Simulation summary

- CaRe3(OH)3S4·3H2O in P-3: r2SCAN+rVV10 elastic constant C15 9.8 GPa
- monoclinic LiSrBO3 in P21/c, no. 14: r2SCAN elastic constant C46 14.2 GPa
- trigonal Ba3Pd2Ag2Zn4 in P-3m1, no. 164: r2SCAN Ba 5p PDOS per atom integrated over occupied states 6.0, EF-referenced center of mass of the occupied Ba 5p partial DOS -13.96 eV, Pd 4d PDOS per atom integrated over occupied states 9.7, EF-referenced center of mass of the occupied Pd 4d partial DOS -2.80 eV, Ag 4d PDOS per atom integrated over occupied states 9.9, EF-referenced center of mass of the occupied Ag 4d partial DOS -5.13 eV
- hexagonal URuGa in P-62m, no. 189: r2SCAN Im ε_inter at ħω = 3 eV 21, Im ε_inter at ħω = 5 eV 11
- tetragonal ScCu4Zn4 in I4/mmm, no. 139: r2SCAN formation energy per atom -0.11 eV per atom
- cubic Cs7NaSi8 in Pa-3, no. 205: r2SCAN energy above hull (E_hull) 0.0 meV per atom, crystal binding energy relative to isolated atoms 2.87 eV per atom, ρ_calc 3.14 g/cm³
- triclinic C13H11Cl2NO2S in P-1, no. 2: r2SCAN+rVV10 theoretical energy band gap 3.50 eV
- monoclinic K3Tb2SbTe6 in C2/m, no. 12: r2SCAN+rVV10 effective mass of electrons 1.40 m_0